Calculations on 6-layer WS2 with the layer registry AbA/BcB/CaC/BcB/AbA/BcB (stacking listed bottom to top, anions in uppercase) with r2SCAN+rVV10 (remark: not checked against measurements) yield a share of the CBM partial charge density in layer 5 from the bottom of 32 % and a share of the CBM partial charge density in layer 6 from the bottom of 10 %.